Simulation summary

When the band of the rock of GeH3 bonded to Ge (2 modes per cell) at the reacting site after the step Ge2H6(g) → Ge2H5* + H* (at the two atoms of one dimer (bare Ge and bare Ge)) on Si(001)-(2×1):H surface (termination intact outside the sites involved) (computational cell 2.4 nm² in area) is calculated with r²SCAN+rVV10 (remark: the product may have lower forms), the intensity-weighted band center in the harmonic approximation is 456 1/cm and the harmonic vibrational frequency upon H-to-D isotopic substitution is 335 1/cm.
When the band of the symmetric C-H stretch of CH3 bonded to N (5 modes per cell) at the reacting site after the step O-H* + Hf(NMe2)4 → O-Hf(NMe2)3* + HNMe2 on OH/H-terminated AlN(10-10) (one OH on each surface Al, one H on each surface N) (computational cell 0.9 nm² in area) is calculated with rev-vdW-DF2 (remark: the product may have lower forms), the intensity-weighted band center in the harmonic approximation is 2825 1/cm.
When the band of the antisymmetric Hf-O stretch of O bonded to four Hf (mixed with the symmetric Hf-O stretch of OH bonded to two Hf; Hf-O stretch of O bonded to C and Hf; one mode per cell) at the reacting site after the step O-H* + Hf(OMe)4 → O-Hf(OMe)3* + MeOH on hydroxylated monoclinic HfO2(-111), with 2.3 terminal OH and 2.3 bridging OH per nm² (1.3 nm² cell) is calculated with r²SCAN+rVV10 (remark: such values missed their lab check in r2SCAN+rVV10; the product may have lower forms; less sure, as it couples to atoms that were held), the wave number (harmonic) is 469 1/cm and the harmonic vibrational frequency upon H-to-D isotopic substitution is 452 1/cm.
When the Si-As pair (Si_Ga–As_Ga) in GaAs (charge +1, Cs symmetry, local vibrational mode: the highest of 3, mainly a stretch of As-Si) is calculated with r2SCAN meta-GGA (remark: the cell may be too small), the wave number within the harmonic approximation is 384 1/cm, the ω_harm (64-site cell, 1 k-point) is 395 1/cm and the harmonic LVM frequency ω with ³⁰Si instead of ²⁸Si as the defect Si atom is 373 1/cm.
We ran HSE06 at r²SCAN's lattice on interstitial H next to interstitial H in alpha-SnO (P4/nmm) (charge +2, C1 symmetry, local vibrational mode: the 2nd highest of 6, mainly a stretch of O-H) (remark: the structure may be metastable in r2SCAN) and found that its wave number within the harmonic approximation is 3393 1/cm.
When the band of the bend of CH bonded to two C and Mo (the 5th highest in wavenumber of 6 such; one mode per cell) at the reacting site after the step aniline → NHPh* + H* (aniline dissociates at a bond to H) on bare Mo(110) (1.1 nm² cell) is calculated with rev-vdW-DF2 (remark: such values missed their lab check in r2SCAN+rVV10; the product may have lower forms), the wave number (harmonic) is 788 1/cm.
When the band of the bend of OH bonded to Hf and two La (the highest in wavenumber of 3 such; one mode per cell) at the reacting site before the step O-H* + O-HfCl3* → (O)2HfCl2* + HCl (earlier: HfCl4 binds at O-H and loses Cl as HCl) on hydroxylated (0001) surface of hexagonal La2O3 with 10.0 OH groups per square nanometer (computational cell 1.2 nm² in area) is calculated with rev-vdW-DF2 (remark: such values missed their lab check in r2SCAN+rVV10; one of several forms of this termination), the wave number (harmonic) is 828 1/cm.
When N on P's site next to O on P's site in zinc-blende GaP (F-43m) (charge -1, C1 symmetry, local vibrational mode: the highest of 5) is calculated with r2SCAN meta-GGA (remark: the cell may be too small), the wave number within the harmonic approximation is 529 1/cm, the ω_harm (64-site cell, 1 k-point) is 533 1/cm, the harmonic vibrational frequency with ¹⁸O substituted for ¹⁶O at the defect O atom is 528 1/cm and the harmonic vibrational frequency with the defect's ¹⁴N replaced by ¹⁵N is 511 1/cm.
When the Zr-N pair (Zr_Al–N_O) in alpha-Al2O3 (charge -1, C1 symmetry, local vibrational mode: the only one) is calculated with PBEsol at r²SCAN's lattice (remark: its lab check passed, but had no case like this; may lie within the host's longitudinal optical band), the wave number within the harmonic approximation is 901 1/cm.
We ran DFT (PBEsol) on the band of the bend of OH bonded to Hf and Si (one mode per cell) at the reacting site before the step O-HfCl3* + tBuOH → O-HfCl2(OtBu)* + HCl (earlier: HfCl4 binds at O-H and loses Cl as HCl) on (101)-oriented alpha-cristobalite SiO2 with 4.9 Q3 Si-OH surface sites per nm² (computational cell 1.6 nm² in area) (remark: such values missed their lab check in r2SCAN+rVV10) and found that its wave number (harmonic) is 1143 1/cm.
We ran r²SCAN+rVV10 on the band of the bend of OH bonded to Ga and In (the highest in wavenumber of 4 such; one mode per cell) at the reacting site before the step O-SiH2(NEt2)* + H2O → O-SiH2(OH)* + HNEt2 (earlier: SiH2(NEt2)2 binds at O-H and loses NEt2 as HNEt2) on amorphous InGaZnO4 slab bearing 6.9 OH per square nanometer of surface (computational cell 1.2 nm² in area) (remark: such values missed their lab check in r2SCAN+rVV10; one small patch, and a learned potential made the glass) and found that its wave number (harmonic) is 1164 1/cm.
We ran DFT (PBEsol) on the band of the skeletal bend at CH bonded to two C and Ru (mixed with the antisymmetric Ru-C stretch of CH bonded to two C and Ru; the higher in wavenumber of 2 such; one mode per cell) at the reacting site after the step Ru(chd)(CO)3 → Ru(chd)(CO)2* + CO (chd = 1,3-cyclohexadiene) on β-Si3N4(0001) with 6.0 NH2 and 6.0 NH per nm² (1.5 nm² cell) (remark: such values missed their lab check in r2SCAN+rVV10; the product may have lower forms) and found that its wave number (harmonic) is 635 1/cm.
When the H-Si pair (H_i–Si_In) in CuAu-I ordered InGaAs2 (In and Ga in alternate (001) planes (the real alloy is mostly random), charge 0, Cs symmetry, local vibrational mode: the 3rd highest of 5, a bend or wag of H across its bond to Si) is calculated with HSE06 at r²SCAN's lattice, the ω_harm (64-site cell, 1 k-point) is 820 1/cm.
When the band of the Hf-O stretch of O bonded to Hf and two W (mixed with the W-O stretch of O bonded to Hf and two W; one mode per cell) at the reacting site after the step HfCl4 → HfCl3* + Cl* on W(110) with 0.5 ML O in threefold hollows, (2×1) (computational cell 1.1 nm² in area) is calculated with DFT (PBEsol) (remark: such values missed their lab check in r2SCAN+rVV10; the product may have lower forms), the wave number (harmonic) is 643 1/cm.
We ran RPBE at r²SCAN's lattice on In on Ga's site next to Mg on Ga's site in wurtzite GaN (P63mc) (charge -1, Cs symmetry, local vibrational mode: the highest of 3, in a phonon gap) (remark: its lab check passed, but had no case like this) and found that its wave number within the harmonic approximation is 368 1/cm.
When the band of the symmetric Mo-C stretch of C bonded to Mo and O (mixed with the skeletal bend at C bonded to Mo and O; one mode per cell) at the reacting site after the step Mo(CO)6 → Mo(CO)5* + CO* on bare Cu(111) (0.9 nm² cell) is calculated with r²SCAN+rVV10 (remark: such values missed their lab check in r2SCAN+rVV10; the product may have lower forms), the wave number (harmonic) is 457 1/cm.
We ran HSE06 at r²SCAN's lattice on the W-C pair (W_Hf–C_O) in HfZrO4 (Pc) (polar orthorhombic phase, Hf and Zr in alternate (001) planes, charge -1, at a 3-fold site of O, C1 symmetry, local vibrational mode: the only one, mainly a stretch of W-C) (remark: its lab check passed, but had no case like this) and found that its wave number within the harmonic approximation is 1062 1/cm.
We ran r²SCAN+rVV10 on the band of the Si-Cl stretch of Cl bonded to Si (one mode per cell) at the reacting site before the step Cl* + H* → HCl(g) (at neighbouring atoms of two dimers in one row (Si-Cl and Si-H)) on otherwise clean Si0.25Ge0.75(001)-2×1 (computational cell 2.5 nm² in area) and found that its wave number (harmonic) is 501 1/cm and its harmonic vibrational frequency upon H-to-D isotopic substitution is 501 1/cm.
We ran PBEsol at r²SCAN's lattice on interstitial H (H_i) in ZnTe (charge -1, C2v symmetry, local vibrational mode: the 2nd highest of 4) and found that its ω_harm (64-site cell, 1 k-point) is 988 1/cm.
We ran DFT (PBEsol) on the band of the antisymmetric Mo-Cl stretch of Cl bonded to Al and Mo (mixed with the antisymmetric Al-Mo stretch of Mo bonded to four Al and four Cl; Al-Cl stretch of Cl bonded to Al and Mo; one mode per cell) at the reacting site after the step MoCl5 → MoCl4* + Cl* on bare Al(111) (1.1 nm² cell) (remark: such values missed their lab check in r2SCAN+rVV10; the product may have lower forms) and found that its wave number (harmonic) is 329 1/cm.
When the Be-B pair (Be_Si–B_Si) in 4H-SiC (4H polytype, charge -1, C1 symmetry, local vibrational mode: the highest of 3, mainly a stretch of C-B) is calculated with RPBE at r²SCAN's lattice (remark: may lie within the host's longitudinal optical band), the wave number within the harmonic approximation is 957 1/cm.
We ran HSE06 at r²SCAN's lattice on the Sb-B pair (Sb_Si–B_Si) in zinc-blende SiGe (an ordered alloy, charge 0, Cs symmetry, local vibrational mode: the highest of 3) and found that its ω_harm (64-site cell, 1 k-point) is 577 1/cm.
We ran r2SCAN meta-GGA on the Li-Si pair (Li_i–Si_Ge) in Ge (at the measured lattice, charge +1, C2v symmetry, local vibrational mode: the 3rd highest of 6) and found that its wave number within the harmonic approximation is 381 1/cm, its ω_harm (64-site cell, 1 k-point) is 380 1/cm and its ω_harm (⁶Li substituted for ⁷Li at the defect Li) is 407 1/cm.
We ran r2SCAN meta-GGA on the Sn-P pair (Sn_In–P_In) in InP (charge +1, Cs symmetry, local vibrational mode: the 8th highest of 11, mostly of atoms other than the defect's P, in a phonon gap) (remark: its lab check passed, but had no case like this) and found that its wave number within the harmonic approximation is 266 1/cm.
We ran rev-vdW-DF2 on the band of the in-plane vibration of H bonded to three Rh (the lower in wavenumber of 2 such; one mode per cell) at the reacting site before the step SiH3* → SiH2* + H* (earlier: SiH4 dissociates at its bond to H) on pristine Rh(111) (computational cell 1.0 nm² in area) (remark: such values missed their lab check in r2SCAN+rVV10; two H had left the Si atom beforehand, which the equation doesn't show) and found that its wave number (harmonic) is 626 1/cm.
We ran r²SCAN+rVV10 on the band of the rock of CH3 bonded to N (mixed with the antisymmetric deformation of CH3 bonded to N; the highest in wavenumber of 4 such; 5 modes per cell) at the reacting site after the step Ta(NMe2)5 → Ta(NMe2)4* + NMe2* on bare Ru(0001) (1.0 nm² cell) (remark: such values missed their lab check in r2SCAN+rVV10; the product may have lower forms) and found that its intensity-weighted band center in the harmonic approximation is 1253 1/cm.
When the H-Ta pair (H_i–Ta_W) in 2H-WS2 (2H polytype, at the measured lattice, charge 0, C2v symmetry, local vibrational mode: the 2nd highest of 4) is calculated with r2SCAN meta-GGA, the wave number within the harmonic approximation is 1600 1/cm and the harmonic vibrational frequency of the deuterated defect (H → D) is 1134 1/cm.
When Al on Zn's site next to Li on Zn's site in wurtzite ZnO (P63mc) (charge 0, Cs symmetry, local vibrational mode: the 2nd highest of 10) is calculated with PBEsol at r²SCAN's lattice (remark: its lab check passed, but had no case like this), the wave number within the harmonic approximation is 661 1/cm.